Simulation summary

* Ca3In2Ge4 (C2/m): GGA-PBEsol heat of formation -0.46 eV/atom
* lanthanum oxyorthosilicate (C2/c), (001) plane strained biaxially by +3%, remaining dimensions unchanged: r²SCAN (remark: doubtful) hole effective mass (harmonic mean over directions) 2.565 m₀
* FeIr2Zn (P4/mmm): LDA (VWN) (remark: not the ground state) DOS within ~0.2 eV of E_F 0.882 states/eV per atom, ⟨v_F⟩ 3.797 10⁵ m/s, spin polarisation of the electronic states near the Fermi level 10.67 %, maximum atom-resolved spin moment 1.292 μ_B
* C5 Nb1 Ta4 (I4/m): SevenNet-l3i5 (machine-learned potential) lowest Γ-point phonon frequency excluding acoustic modes (imaginary reported as negative) 91.24 1/cm
* Br6 Cd1 Sb1 Tl1 (P312): GGA-PBEsol Θ_D (elastic) 108.3 K
* Bi4 Co1 Fe4 (I4/m): r²SCAN net magnetic moment μ 1.38 Bohr magnetons per atom
* C3 Hf1 Ta2 W1 (R3m): r²SCAN atomic volume 12.4 A^3/atom
* NaMg3CdP3 (Pmm2): LDA hole effective mass (harmonic mean over directions) 0.398 m₀
* BaYCu2Sn2 (P-3m1), on the lattice of BaYCu2Pb2: AM05 DOS within ~0.2 eV of E_F 0.458 states/eV per atom
* Ta5Re3 (P4/mmm): HSE (remark: without LO-TO splitting) highest phonon wavenumber at q = 0 (without LO–TO splitting) 224 1/cm
* C10H14O4Pt (P-1), biaxially strained by -1.6% in the (001) plane: r2SCAN+rVV10 (remark: doubtful) hole effective mass (harmonic mean over directions) 1.876 m₀
* Ge1 Nb6 Ti1 (Amm2): GGA-PBEsol atomic volume 17.0 A^3/atom
* CoNi2Hg (P4/mmm), on the lattice of CoNi2Zn: PET-OMat-S (machine-learned potential) C44 123.0 GPa, Poisson's ratio (Hill) 0.356, longitudinal acoustic velocity (polycrystalline average) 5.691 km/s, transverse sound velocity v_t of the polycrystalline aggregate 2.689 km/s, Θ_D (elastic) 399.8 K
* Y2PN2 (I4/mmm), on the lattice of U2PN2: MACE-MPA-0 (machine-learned potential) C11 92.94 GPa, C12 60.81 GPa, C13 102.1 GPa, C33 124.0 GPa, C44 -5.97 GPa
* LaRuN2 (P3121): MACE-MPA-0 (machine-learned potential) heat of formation -0.62 eV/atom
* Ga2 In1 O6 Sc1 (Imm2): HSE computed minimum direct energy gap 4.161 eV